First-principles data

[DFT (PBE)] PbTi2SnS6 (space group P4/mmm): formation energy per atom = -0.72 eV atom⁻¹
[DFT (PBEsol)] BaAg2Ga (space group R-3m), (0001) biaxial strain, ε∥ = +1.5%, ε⊥ = 0: density of states N(E) averaged over approximately EF ± 0.2 eV = 0.572 states/eV per atom, total energy per atom referenced to zero strain = 4.537 meV per atom, avg. in-plane stress (+ = tension) = 1.861 GPa